First-principles data

Compound; System; Method; Remark; Effective piezoelectric coefficient d33,f of a clamped film along c [pm/V]
wurtzite Zn0.67Mg0.33O with Sc on 8.33% of the cation sites and compensating vacancies on 4.17% of the cation sites; stress-free, one quasi-random Zn26Mg16Sc4O48 cell, single domain; r2SCAN+rVV10; "this method missed its lab check; functionals disagree widely"; 26.32
polar orthorhombic (Pca21) ZrO2 with La on 12.5% of the cation sites and Mo on 6.25% of the cation sites; no applied stress, random alloy modelled by one Zr26La4Mo2O64 SQS, single-domain, axis convention: 1 the longest axis, 3 parallel to P on the fluorite-referenced branch; DFT (PBEsol); not checked against measurements; -6.17